formula	system	functional	remark	result
N adsorbed on clean NiAl(110), coverage 4.3 nm⁻²	reaction 1/2 N2(g) → N(surface), 0.92 nm² slab cell	RPBE//r2SCAN+rVV10	r2SCAN+rVV10 missed its lab check; a rebuilt layer, which a real surface needn't reach	average reaction energy from zero to this coverage 0.22 eV; avg. reaction energy, initial coverage 1.1 nm⁻², final coverage as stated 0.23 eV
restructured clean m-ZrO2(001) after substituting 2 F for each of 0.9 O atoms per nm²	reaction O(surface) + 2 HF(g) → 2 F(surface) + H2O(g), 1.07 nm² slab cell	HSE06//r2SCAN+rVV10	not checked against measurements; a rebuilt layer, which a real surface needn't reach	average reaction energy from zero to this coverage -2.70 eV
initially bare Si(100), with buckled dimers (p(2×2)), after adsorbing 13.5 S per nm²	reaction H2S(g) → S(surface) + H2(g), 1.18 nm² cell	r2SCAN+rVV10	this method missed its lab check on metals; a rebuilt layer, which a real surface needn't reach	average reaction energy from zero to this coverage -1.37 eV
3.6 Br atoms nm⁻² on initially bare CoSi2(111) ending in a Si-Co-Si trilayer	reaction 1/2 Br2(g) → Br(surface), 1.10 nm² slab cell	rev-vdW-DF2//r2SCAN+rVV10	not checked against measurements	average reaction energy from zero to this coverage -1.63 eV; avg. reaction energy, initial coverage 0.9 nm⁻², final coverage as stated -1.63 eV
rearranged fluorinated (-111)-oriented monoclinic HfO2 surface with F, after adsorption of 1.5 × 10¹⁴ HF molecules/cm²	reaction HF(g) → HF(surface, split or whole), 1.31 nm² slab cell	HSE06//r2SCAN+rVV10	not checked against measurements; a rebuilt layer, which a real surface needn't reach	average reaction energy from zero to this coverage -1.25 eV; avg. reaction energy, initial coverage 0.8 nm⁻², final coverage as stated -1.61 eV
partially Br-exchanged AlN(10-10) (2.2 OH per nm² replaced by Br), originally with one OH on each top Al and one H on each top N	reaction OH(surface) + 1/2 Br2(g) → Br(surface) + 1/2 O2(g) + 1/2 H2(g), 0.93 nm² slab cell	HSE06//r2SCAN+rVV10	not checked against measurements; the starting surface has a lower form	average reaction energy from zero to this coverage 1.96 eV
initially bare α-quartz SiO2(0001), closed by siloxane bridges, after replacing 1.4 O per nm² by 2 Cl each	reaction O(surface) + Cl2(g) → 2 Cl(surface) + 1/2 O2(g), 1.44 nm² cell	r2SCAN+rVV10	not checked against measurements; a rebuilt layer, which a real surface needn't reach	average reaction energy from zero to this coverage 0.67 eV
S adsorbed on clean TiN(100), coverage 5.6 nm⁻²	reaction 1/2 S2(g) → S(surface), 0.71 nm² slab cell	rev-vdW-DF2//r2SCAN+rVV10	not checked against measurements; a rebuilt layer, which a real surface needn't reach	average reaction energy from zero to this coverage -1.30 eV; avg. reaction energy, initial coverage 2.8 nm⁻², final coverage as stated -1.26 eV
4H-SiC(11-20) with 3.7 S per nm² adsorbed onto the initially bare surface	reaction S(g) → S(surface), 1.07 nm² slab cell	r2SCAN+rVV10	this method missed its lab check on metals	average reaction energy from zero to this coverage -4.78 eV
initially clean amorphous Al2O3 with 5.4 O atoms per nm² replaced by S	reaction O(surface) + 1/2 S2(g) → S(surface) + 1/2 O2(g), 1.11 nm² slab cell	rev-vdW-DF2//r2SCAN+rVV10	not checked against measurements; a rebuilt layer, which a real surface needn't reach; one patch of a glass that a learned potential made	average reaction energy from zero to this coverage 2.18 eV
Br adsorbed on clean ZrN(100), coverage 4.8 nm⁻²	reaction HBr(g) → Br(surface) + 1/2 H2(g), 0.84 nm² slab cell	r2SCAN+rVV10	not checked against measurements	average reaction energy from zero to this coverage -2.44 eV
Ge(110), with one H on each top Ge atom, after replacing 8.8 H per nm² by Br	reaction H(surface) + 1/2 Br2(g) → Br(surface) + 1/2 H2(g), 1.36 nm² cell	RPBE//r2SCAN+rVV10	r2SCAN+rVV10 missed its lab check on metals; a rebuilt layer, which a real surface needn't reach	average reaction energy from zero to this coverage -0.79 eV
Cl/Au(100) with 5.9 Cl atoms nm⁻² adsorbed on the originally clean surface	reaction 1/2 Cl2(g) → Cl(surface), 1.34 nm² slab cell	rev-vdW-DF2//r2SCAN+rVV10	r2SCAN+rVV10 missed its lab check	average reaction energy from zero to this coverage -1.24 eV; avg. reaction energy, initial coverage 3.0 nm⁻², final coverage as stated -1.16 eV
bixbyite Y2O3(111) with 3.1 O nm⁻² substituted by S, starting from the clean surface	reaction O(surface) + H2S(g) → S(surface) + H2O(g), 1.94 nm² slab cell	HSE06//r2SCAN+rVV10	not checked against measurements	average reaction energy from zero to this coverage -0.15 eV; avg. reaction energy, initial coverage 1.5 nm⁻², final coverage as stated 0.03 eV
initially bare α-MoO3(010), after replacing 0.8 O per nm² by 2 Cl each	reaction O(surface) + 2 HCl(g) → 2 Cl(surface) + H2O(g), 1.29 nm² cell	HSE06//r2SCAN+rVV10	not checked against measurements; a rebuilt layer, which a real surface needn't reach; the slab may be too thin	average reaction energy from zero to this coverage 0.92 eV
F adsorbed on clean HfN(100), coverage 4.9 nm⁻²	reaction HF(g) → F(surface) + 1/2 H2(g), 0.81 nm² slab cell	r2SCAN+rVV10	not checked against measurements; r2SCAN+rVV10's magnetism here may be an artefact	average reaction energy from zero to this coverage -2.68 eV
F/Ru(10-10) with 4.4 F atoms nm⁻² adsorbed on the originally clean surface	reaction F(g) → F(surface), 0.92 nm² slab cell	RPBE//r2SCAN+rVV10	r2SCAN+rVV10 missed its lab check; its electronic state is in doubt; r2SCAN+rVV10's magnetism here may be an artefact	average reaction energy from zero to this coverage -4.04 eV
Cl/Pd(111) with 5.1 Cl atoms nm⁻² adsorbed on the originally clean surface	reaction HCl(g) → Cl(surface) + 1/2 H2(g), 0.79 nm² slab cell	RPBE//r2SCAN+rVV10	r2SCAN+rVV10 missed its lab check; its electronic state is in doubt; r2SCAN+rVV10's magnetism here may be an artefact	average reaction energy from zero to this coverage -0.33 eV
H/Si0.5Ge0.5(100)-(2×1) (one H per dimer atom) + 6.5 O(ads) per nm²	reaction 1/2 O2(g) → O(surface), 1.23 nm² slab cell	RPBE//r2SCAN+rVV10	r2SCAN+rVV10 missed its lab check on metals; a rebuilt layer, which a real surface needn't reach; one random arrangement of the alloy	avg. reaction energy, initial coverage 3.3 nm⁻², final coverage as stated -3.56 eV
(10-10) surface of GaN, capped with one F per top-layer Ga and one H per top-layer N, after removal of 1.0 N per nm² with 3 F put in place of each	reaction N(surface) + 3 HF(g) → 3 F(surface) + NH3(g), 0.99 nm² slab cell	RPBE//r2SCAN+rVV10	not checked against measurements; a rebuilt layer, which a real surface needn't reach	average reaction energy from zero to this coverage -0.30 eV
rearranged form of fluorinated wurtzite ZnO(10-10), with F, after replacing 4.5 O per nm² by 2 F each	reaction O(surface) + 2 HF(g) → 2 F(surface) + H2O(g), 1.34 nm² cell	r2SCAN+rVV10	not checked against measurements; a rebuilt layer, which a real surface needn't reach	average reaction energy from zero to this coverage -1.30 eV
diamond(100)-(2×1), with one H on each dimer atom, after replacing 4.0 H per nm² by Br	reaction H(surface) + 1/2 Br2(g) → Br(surface) + 1/2 H2(g), 1.01 nm² cell	HSE06//r2SCAN+rVV10	r2SCAN+rVV10 missed its lab check on metals	average reaction energy from zero to this coverage 0.35 eV
tetragonal SrTiO3(001) (SrO termination), clean at the outset, carrying 5.0 adsorbed HF per nm²	reaction HF(g) → HF(surface, split or whole), 1.21 nm² slab cell	r2SCAN+rVV10	not checked against measurements; a rebuilt layer, which a real surface needn't reach	average reaction energy from zero to this coverage -2.02 eV; avg. reaction energy, initial coverage 2.5 nm⁻², final coverage as stated -1.81 eV
initially bare Cu(100), after adsorbing 23.7 F per nm²	reaction 1/2 F2(g) → F(surface), 1.01 nm² cell	RPBE//r2SCAN+rVV10	r2SCAN+rVV10 missed its lab check; a rebuilt layer, which a real surface needn't reach	average reaction energy from zero to this coverage -2.22 eV; avg. reaction energy, initial coverage 15.8 nm⁻², final coverage as stated -2.06 eV